Simulation summary

Q: What does PBEsol give for BeCdSi2As4 [I-4]?
A: The bulk modulus B_0 is 74 GPa.

Q: What does evGW0@r2SCAN give for SnSi4O9 [C2]?
A: The computed E_g^dir is 5.661 eV.

Q: What does PBEsol give for YCoGa₅ [#123] ((001) plane strained biaxially by +2.25%)?
A: The density of states within about 0.2 eV of the Fermi energy is 0.290 states/eV per atom, the ΔE vs. the undeformed cell is 9.378 meV/atom and the mean in-plane normal stress in the tension-positive convention is 4.086 GPa.

Task: estimate the HSE03 result for PbGe₂Cl₆ [#12].
Answer: computed E_g^dir 3.578 eV

Q: What does HSE06 give for Pb₄CdTe₅ [#12]?
A: The computed E_g^dir is 1.410 eV.

Measurements on RuSi (phase not stated) find a formation enthalpy of -15.9 kcal/mol (298 K).
Q: What does TM give for RuSi [#129]?
A: The formation energy per atom is -0.60 eV atom⁻¹.

Q: What does rMS-RPBEl give for Cd₂EuSb₂ [#164] (remark: doubtful: it includes the strain energy of another functional's geometry)?
A: The formation energy per atom is -0.50 eV atom⁻¹.

Task: estimate the r2SCAN result for Zn5SeTe4 [I-4m2].
Answer: elastic constant C13 41.14 GPa, elastic constant C33 73.64 GPa, elastic constant C44 34.63 GPa, Poisson's ratio from the Hill-averaged bulk and shear moduli 0.287, v_L (polycrystal) 3.952 km/s and polycrystalline shear wave velocity 2.159 km/s